DFT results

| formula | symmetry | case | method | remark | result |
|---|---|---|---|---|---|
| ZrCu2Ni2Ga | Imm2 | +1% biaxial strain in the (001) plane | DFT (PBEsol) | - | electronic DOS in a window of about ±0.2 eV centered on the Fermi energy 0.706 states/eV per atom; energy relative to the unstrained structure 1.522 meV/atom; direction-averaged in-plane stress σ_ip (positive for tension) 1.877 GPa |
| WAl2 | Cmcm | - | r²SCAN+rVV10+SOC | - | electronic DOS in a window of about ±0.2 eV centered on the Fermi energy 0.244 states/eV per atom |
| cubic NbWCr₂ | Fm3̄m | at the lattice parameters of VWCr₂ | LAK | - | electronic DOS in a window of about ±0.2 eV centered on the Fermi energy 0.409 states/eV per atom; average Fermi velocity 6.289 10⁵ m/s; DOS spin polarization near E_F -39.21 %; highest spin magnetic moment among all atomic sites 0.856 Bohr magnetons |
| tetragonal NiCu₂Al₄ | I4/mmm | - | r2SCAN meta-GGA | - | electronic DOS in a window of about ±0.2 eV centered on the Fermi energy 0.213 states/eV per atom |
| orthorhombic HfWZr₂C₄ | Pmmm | - | r²SCAN+SOC | - | electronic DOS in a window of about ±0.2 eV centered on the Fermi energy 0.314 states/eV per atom |
| TiTaWCu | F-43m | - | DFT-LDA | - | electronic DOS in a window of about ±0.2 eV centered on the Fermi energy 0.887 states/eV per atom; average Fermi velocity 3.569 10⁵ m/s |
| Ag2AsS3 | Imm2 | -4.5% biaxial strain in the (100) plane | DFT-LDA | doubtful: the average over energy may be far from the value at the Fermi level itself, and can even change the other way | electronic DOS in a window of about ±0.2 eV centered on the Fermi energy 0.620 states/eV per atom |
| rhombohedral PdNiSi₄ | R3̄m | - | DFT (PBEsol) | - | electronic DOS in a window of about ±0.2 eV centered on the Fermi energy 0.338 states/eV per atom; Voigt–Reuss–Hill shear modulus 21.53 GPa; Young's modulus (Voigt–Reuss–Hill average) 61.63 GPa; elastic constant C11 192.7 GPa; elastic constant C12 135.1 GPa; elastic constant C13 119.8 GPa |
| orthorhombic MnAs₂ | Pnnm | - | HSE06 hybrid DFT | doubtful: the cell isn't fully relaxed | electronic DOS in a window of about ±0.2 eV centered on the Fermi energy 0.307 states/eV per atom; DOS spin polarization near E_F 25.34 %; highest spin magnetic moment among all atomic sites 3.179 Bohr magnetons |
| HfCo2Cu | P4/mmm | - | DFT-LDA | - | electronic DOS in a window of about ±0.2 eV centered on the Fermi energy 1.010 states/eV per atom; average Fermi velocity 1.943 10⁵ m/s; DOS spin polarization near E_F -57.11 %; Voigt–Reuss–Hill shear modulus 98.06 GPa; Young's modulus (Voigt–Reuss–Hill average) 255.4 GPa; elastic constant C11 307.7 GPa |
| cubic TiIn₆ | Fm3̄m | - | DFT (PBEsol) | - | electronic DOS in a window of about ±0.2 eV centered on the Fermi energy 0.626 states/eV per atom |
| tetragonal MnCo₂Al₃ | P4/mmm | - | DFT (PBEsol) | - | electronic DOS in a window of about ±0.2 eV centered on the Fermi energy 0.502 states/eV per atom; DOS spin polarization near E_F -19.20 %; Voigt–Reuss–Hill shear modulus 108.8 GPa; Young's modulus (Voigt–Reuss–Hill average) 270.4 GPa; elastic constant C11 301.2 GPa; elastic constant C12 116.3 GPa |